Simulation summary

formula & space group & system & functional & remark & result \\
\hline
CuAgS$_{6}$ & C2/m & free-standing 2D crystal, 2-layer slab & r2SCAN+D3(BJ) & - & average nearest-neighbor distance 2.123 Å; vertical height h between the lowest and highest atoms 13.39 Å; mean interlayer distance 7.899 Å \\
Cs2Ni3S4 & Fmmm & neutral S interstitial, 36-atom cell, from the pure elements & mBEEF & doubtful: it includes the strain energy of another functional's geometry & E$_{form}$ 0.59 eV \\
Sn$_{2}$Al$_{2}$Au$_{4}$SrBa & Imma & - & DFT-PBEsol & - & enthalpy of formation -0.64 eV/atom \\
TiAg2Al & P4/mmm & - & DFT-HSE06 & - & net magnetization 0.37 μB per atom \\